DFT results

DFT-r2SCAN gives an O atom (bonded to 1 Ga and 2 Zn; to 1 In, 1 Ga and 2 Zn without the defect; 2.76 Å from the defect) at an O vacancy with one H 2.7 Å away (charge -1; as H on metal; the missing O was bonded to 1 Ga and 2 Zn; the metals nearest to the vacant site are Ga at 1.4 Å, Zn at 1.8 Å, Ga at 2.9 Å, Zn at 3.4 Å and Ga at 3.7 Å) in a-InGaZnO4 (low density, 5.53 g/cc) (remark: not checked against measurements; a learned potential made the glass; metals trap two of the electrons, and in HSE06 such forms are almost never as stable as charge +1; without the cell's charged background, about 0.2 eV higher per unit of positive charge; with the core hole its sign may differ) an initial-state O 1s binding-energy shift (relative to its element's mean in the defect-free film) of -0.29 eV and an initial-state O 1s binding-energy shift (relative to the same atom without the defect) of -0.27 eV. DFT-r2SCAN predicts that GB diffusion of Mg in the Σ5 (210)[001] symmetric tilt GB of fcc Cu (remark: this method missed its lab check) has an energy of the substitutional Mg above the most stable state of Mg there of 0.12 eV, an energy of the pair of substitutional Mg and a vacancy on Cu sites above the most stable state of Mg there of 0.00 eV and an energy of the Mg interstitial or interstitialcy above the most stable state of Mg there of 0.29 eV.